Simulation summary

At the HSE06 level, SnZnN2 [Pmc21] shows an enthalpy of formation of 0.0 eV/atom.
At the r²SCAN level, Zn2Zr5 [I4/mmm] shows an enthalpy of formation of -0.2 eV/atom.
At the r²SCAN level, OsAs2P2 [P21/c] shows an enthalpy of formation of -0.3 eV/atom.
According to r2SCAN+rVV10, In2SbTe [R-3m] has an enthalpy of formation of -0.3 eV/atom.